{"formula": "an N dangling bond (backed by two Si and one Al) with added F near the interface of Si3N4 on the polar faces of Al0.25Ga0.75N", "case": "1.1 Å into the amorphous Si3N4 from interface 1, the metal face, (0001), of Al0.25Ga0.75N against Si3N4", "xc": "DFT-r2SCAN", "remark": "one site in one model; shallow levels aren't counted; a lower structure may be missing; the passivant doesn't stay bonded at the defect; the defect moves or rebonds away from this site; a nearby site is lower; a lower state of another sort isn't counted", "stable charge with the Fermi level at the VBM of Al0.25Ga0.75N [e]": 0.00, "stable charge with the Fermi level at the CBM of Al0.25Ga0.75N [e]": -2}